First-principles data

LaPdP (P63/mmc) was studied in DFT-r2SCAN, where its energy of formation equals -1.44 eV per atom.

lanthanum cobalt manganite (C2/m) was studied in r²SCAN, averaged at 300 K, where its mean hole mass equals 5.21 mₑ.

Within phonons alone in r²SCAN, at 300 K, LuCd₃ (Cmcm) is found to have a mean free path of electrons at 300 K in r2SCAN of 11.8 nm.

Within anisotropic Eliashberg theory in PBEsol, LaDyAl₄ (F4̄3m) is found to have a superconducting temperature by anisotropic Eliashberg theory of 9.2 K.

RePtB (P6̄m2) was studied in DFT-r2SCAN, where its volume equals 12.1 Å³ per atom.

Within phonons alone in r²SCAN, at 300 K, Ta2N3 (P-4m2) is found to have a mean free path of electrons at 300 K in r2SCAN of 3.4 nm.

RbBeSb (P63/mmc) was studied in DFT-r2SCAN, where its density equals 4.01 g/cm³, its energy above competing phases equals 51 meV/atom and its cohesive energy equals 2.70 eV/atom.

K2TlAsS3 (Cm) was studied in r²SCAN+rVV10, where its net moment equals 0.00 μB per atom.

Within r²SCAN+rVV10, CsSn5 (P6/mmm) is found to have a width of the hyperbolic range of photon energy of 2.15 eV, a chroma C* of 2, a lightness L* of 85, a redness a* of 2, a yellowness b* of 1 and a least plasma energy over polarisations of 1.92 eV.

Within G0W0 with the Bethe-Salpeter equation (from r²SCAN), Sr₄Al₆O₁₁Te (Cm) (remark: estimated for the indirect exciton, with the direct one at 4.03 eV) is found to have a calculated optical gap by G0W0 and the Bethe-Salpeter equation of 3.62 eV.

Within r²SCAN+rVV10, ordered Ga₀.₅Al₀.₅F₃ (Imma) is found to have a volume of 14.8 Å³ per atom.

Within DFT-PBEsol, LiPd₂Cu (P4/mmm) is found to have a resistivity at 300 K of a square wire 8 nm wide of 21.9 μΩ cm.